Task: estimate the DFT-HSE06 result for KAlP4O12 (space group No. 12).
Answer: calculated VBM–CBM gap 7.26 eV

Task: estimate the DFT-HSE06 result for Mg2CdZnSe4 (space group I-42m).
Answer: calculated VBM–CBM gap 2.72 eV

Task: estimate the DFT-r2SCAN result for V3Rh3Ir2 (space group No. 71).
Answer: calculated VBM–CBM gap 0.00 eV

Task: estimate the DFT-HSE06 result for K2Zn2O3 (space group No. 12).
Answer: calculated VBM–CBM gap 3.10 eV

Task: estimate the DFT-HSE06 result for SrLa2Se4 (space group No. 63).
Answer: calculated VBM–CBM gap 1.98 eV

Task: estimate the DFT-HSE06 result for CaAg2P4O12 (space group No. 125).
Answer: calculated VBM–CBM gap 4.59 eV

Task: estimate the DFT-r2SCAN result for Ti2Ni9Al (space group No. 123).
Answer: calculated VBM–CBM gap 0.00 eV

Task: estimate the DFT-HSE06 result for SrPbS2 (space group P4/mmm).
Answer: calculated VBM–CBM gap 1.34 eV